DFT results

1. reaction Al(CH3CH(CH2)CH3)2(CH3)* → Al(CH3CH(CH2)CH3)(CH3)* + CH3CH(CH2)CH3* on Al-terminated γ-TiAl(110): rev-vdW-DF2 (remark: this method puts whole depositions too far uphill) reaction energy with each species adsorbed separately -0.18 eV